DFT results

Formula; Space group; Case; Functional; Remark; Result
one Se atom on free-standing monolayer h-BN with a Stone–Wales defect; -; the relaxed defect's two sides differ, and one is called the upper, where it lands from below; HSE06-D3(BJ) on r2SCAN+rVV10 geometries; "bonds of the sheet break open; the atom heals the defect"; computed occupied–unoccupied gap at the Brillouin-zone centre (72-atom periodic sheet) 3.95 eV
a single Al adatom at a B step (with a triangular microfacet) of Ru(0001); -; -; transition-state theory on r2SCAN+rVV10 with PBEsol's prefactor; "this method missed its lab check on barriers; the slab's magnetism may be an artefact"; "k_terrace per path for hopping (T = 25 °C) 8.9e+08 s⁻¹; k_terrace per path for hopping (T = 100 °C) 4.8e+09 s⁻¹; k_terrace per path for hopping (T = 250 °C) 3.2e+10 s⁻¹; k_terrace per path for hopping (T = 400 °C) 9.4e+10 s⁻¹"
HfO2; Pca21; Ti on Hf's site next to interstitial O, charge +2, at a 3-fold site of O, C1 symmetry, local vibrational mode: the 2nd highest of 2, mainly a stretch of O-O; HSE06 at r2SCAN's lattice; its lab check passed, but had no case like this; vibrational frequency in the harmonic approximation 987 cm-1
(101) surface of α-cristobalite SiO2 with 4.9 Q³ silanols per nm²; -; "reaction O-GeCl3* + H2O → O-GeCl2(OH)* + HCl (co-reactant's ligand exchange; following O-H* + GeCl4 → O-GeCl3* + HCl; the grafted Ge is bonded to one O of the surface), 1.63 nm² cell"; RPBE//r2SCAN+rVV10; r2SCAN+rVV10 missed its lab check on barriers; "barrier height ΔE‡ referenced to the adsorbed reactant state 1.17 eV; relative energy of the TS (separated reactants = 0) 0.78 eV; E(TS) − E(adsorbed products) 0.77 eV"